## a 4-atom Zn cluster on monolayer h-BN, unreacted with the surface
GGA-PBEsol results
remark: the same calculation in r2SCAN+rVV10 missed its lab check
relative energy of the upright or heaped isomer with respect to the flat-lying isomer: -0.66 eV

## quartz (SiO2) (P3_221), complex formed by a F interstitial and a S-for-O substitution, lowest-energy structure taken separately for each charge
r²SCAN results
remark: not checked against measurements
relaxation volume of the defect with charge 0: 40.8 Å^3

## 4H-SiC (P6_3mc), complex formed by Si on the C site and a Mg-for-Si substitution, 4H structure, net charge +4, Cs-symmetric geometry
HSE06 at r2SCAN's lattice results
remark: further local modes may be missing
average distance between the defect Si atom and 3 neighboring C atoms: 1.842 Å

## S adsorbed on clean Au(100), coverage 11.9 nm⁻², in-plane supercell area: 1.34 nm2
rev-vdW-DF2//r2SCAN+rVV10 results
remark: a rebuilt layer, which a real surface needn't reach; r2SCAN+rVV10 missed its lab check on level shifts
electron work function: 6.00 eV
change in work function from the unmodified surface: 0.70 eV